Simulation summary

DFT-PBEsol run on Hf5Zr3N8O4 (space group Imm2) (remark: doubtful: it relaxed to a cell whose proportions differ from the given one's by over 8%) finished: mean electronic relative permittivity = 5.650, long-wavelength refractive index (mean over directions) = 2.377
DFT-HSE06 run on SrTa3O6 (space group #160), K dopant on a Sr site, 1/5 substitution (remark: doubtful: the cell isn't fully relaxed) finished: substitution energy = -0.01 eV
DFT-r2SCAN run on LaRhPdSbAs, (100) film, around 9 Å in thickness, indices relative to the ordered structure's axes, outermost Rh exchanged for Ir finished: work function = 4.13 eV
TM run on Li2ScMnSe4 (space group P2/m), neutral Se vacancy (next to 3 Li, 2 Mn and 1 Sc), 32-atom cell, from the pure elements (remark: doubtful: it includes the strain energy of another functional's geometry) finished: formation energy = 1.63 eV
r2SCAN+rVV10 run on rhombohedral β-CuCNS, Pt dopant on a Cu site, 1/8 substitution finished: substitution energy = 2.00 eV
DFT-HSE06 run on In2AlAsSb2 (space group I-4m2), (100) surface, 6.6 Å film finished: calculated smallest direct gap = 1.216 eV
DFT-PBEsol run on Cd3HgZn3Te7 (space group R3m), Al substituting for Zn (site 1 of 3), 1 in 9 (remark: doubtful) finished: substitution energy = 0.76 eV
DFT-r2SCAN run on V2Fe3Ge (space group P63/mmc) finished: density of states within about 0.4 eV of the Fermi level = 0.762 states/eV per atom, spin polarisation near the Fermi level = 38.94 %, largest spin moment on one atom = 2.148 μB
SevenNet-0 (machine-learned potential) run on Sc4Al3N7 (space group #160) finished: formation energy = -1.58 eV per atom
DFT-HSE06 run on ZnSn2 (space group #225), Cu dopant on a Zn site, 1/8 substitution (remark: doubtful) finished: density of states within about 0.4 eV of the Fermi level = 0.283 states/eV per atom
TASK run on Nb4Pt (space group #12), (001) slab, 8.2 Å thick film finished: work function = 3.17 eV
DFT-PBEsol run on HfTiO4 (space group #30), neutral Ti monovacancy, supercell of 24 atoms finished: calculated gap between filled and empty levels = 0.069 eV
DFT-HSE06 run on CuO (space group P42/mmc), Co substituting for Cu, 1 in 16 (remark: doubtful: it includes the strain energy of another functional's geometry) finished: substitution energy = -10.71 eV
DFT-HSE06 run on TaAuAg, (110) film, about 8 Å thick, with Mg for the outermost Ag finished: work function = 4.33 eV
DFT-HSE06 run on LaPt2Au2 (space group Immm) finished: density of states within about 0.4 eV of the Fermi level = 0.255 states/eV per atom, shear modulus (Hill average) = 21.56 GPa, Young's modulus (Hill average) = 61.17 GPa, highest zone-centre vibration of the computed cell = 185.8 cm⁻¹, Poisson's ratio (Hill average) = 0.419, longitudinal speed of sound in a polycrystal = 3.212 km/s
PET-OMat-S (machine-learned potential) run on Ca3Au6Si5Ge (space group #42) finished: formation energy = -0.49 eV per atom
HISS run on Sc2Cu2Sn (space group #65), (110) slab, 15.8 Å thick film finished: calculated band gap = 0.00 eV
DFT-PBEsol run on ScPd7Ge2 (space group #139) finished: elastic constant C33 = 235.9 GPa, elastic constant C44 = 50.94 GPa, Poisson's ratio (Hill average) = 0.349, longitudinal speed of sound in a polycrystal = 4.945 km/s, transverse speed of sound in a polycrystal = 2.380 km/s, elastic Debye temperature = 317.6 K
DFT-r2SCAN run on Ti2IrSi2 (space group #127), Co dopant on an Ir site, 1/8 substitution finished: substitution energy = 1.15 eV
r2SCAN+rVV10 run on MnBiO4 (space group #141), (110) slab, 7.7 Å thick film finished: largest spin moment on one atom = 2.247 μB
LDA+U run on NdCu2In (space group #225), (110) slab, 4.7 Å thick film (remark: doubtful: it includes the strain energy of another functional's geometry) finished: surface energy = 0.74 J/m²
DFT-r2SCAN run on rhombohedral perovskite KNbO3, In dopant on a Nb site, 1/7 substitution finished: substitution energy = 8.26 eV
DFT-PBEsol run on AgCrTiS4 (space group #10), Mg dopant on an Ag site (site 1 of 2), 1/4 substitution finished: substitution energy = -2.47 eV
DFT-PBEsol run on Cs4RhO4 (space group #87), (100) slab, 17.2 Å thick film (remark: not the ground state) finished: largest spin moment on one atom = 1.362 μB
DFT (LDA) run on MgCd2Hg2S5 (space group I-4m2), (100) surface, 6.2 Å film finished: ionization energy = 5.66 eV
DFT-r2SCAN run on VWRu (space group P4/nmm), (100) surface, 6.1 Å film finished: mean distance to the nearest neighbour = 2.438 Å, distance between the film's outermost nuclei = 4.412 Å, shortest distance between two atoms = 2.305 Å
DFT-r2SCAN run on Zr4RhCu3 (space group #166), Pt dopant on a Rh site, 1/4 substitution finished: density of states within about 0.4 eV of the Fermi level = 0.839 states/eV per atom
DFT (LDA) run on Y2O2BrI (space group #99), neutral I on the Br site, pure-element reservoirs, 48-atom supercell (remark: doubtful: it includes the strain energy of another functional's geometry) finished: formation energy = 0.41 eV
MS-PBEl run on Sr2AlNbO6 (space group Fm-3m), Cd substituting for Nb, 1 in 4 finished: calculated widest gap near the Fermi level = 2.734 eV, calculated gap between filled and empty levels = 0.000 eV
DFT-HSE06 run on Ti3Cu2Al4 (space group #12), (001) slab, 6.8 Å thick film finished: work function = 4.29 eV
DFT-HSE06 run on Rh4CuZnGa2 (space group #123) finished: density of states within about 0.4 eV of the Fermi level = 0.354 states/eV per atom
HSEsol run on Mo2SSe2Te (space group #12), sheet, layer count 1 (remark: doubtful) finished: ionization energy = 5.34 eV